Formula & Symmetry & System & Theory & Result & expt. \\
\hline
PdNiGeSi & P21/m & (001) surface, 6.0 Å film & LDA & work function 4.73 eV & - \\
HfWSn2Si4O16 & P-4m2 & - & PET-MAD-S 1.6 (machine-learned potential) & shear modulus (Hill average) 107.0 GPa; Young's modulus (Hill average) 275.3 GPa; highest zone-centre vibration of the computed cell 1043 cm⁻¹; energy of mixing from HfSnSi2O8 and WSnSi2O8 in the I-4m2 structure -1.891 meV/atom & - \\
zinc-blende GaN & F$\bar{4}$3m & - & HSE06@PBE & calculated band gap 2.74 eV & band gap 3.3 eV (zincblende, 0 K) \\
In$_2$SeS(100) & Pmn2$_1$ & 4.0 Å film & PBEsol & electron affinity 4.24 eV & - \\
SrPbZrHfO$_6$ & I$\bar{4}$ & - & HSE06@PBE & calculated band gap 4.76 eV & - \\
Si$_2$CGe(100) & Pmn2$_1$ & 5.1 Å film & PBEsol & work function 4.87 eV & - \\
RuSeTe & Pmn2$_1$ & neutral Ru antisite on the Se site, 24-atom cell & PBEsol & net spin moment of the cell 1.999 μB; largest spin moment on one atom 1.111 μB & - \\
zinc-blende GaBi(110) & - & 11.2 Å film & r2SCAN & electron affinity 4.05 eV & - \\